Computed values

Compound  Symmetry  Method  Result
Sr3AlHO4  I4/mcm  r2SCAN  O NQCC (absolute value) 1.42 MHz; highest-frequency O NQR line 0.419 MHz; H-site Vzz -0.145 ×10²¹ V/m²; H quadrupolar asymmetry parameter ηQ 0.00; H NQCC (absolute value) 0.010 MHz; highest-frequency H NQR line 0.008 MHz
ScAlCr2S6  No. 146  r2SCAN  Al NQCC (absolute value) 0.859 MHz; highest-frequency Al NQR line 0.258 MHz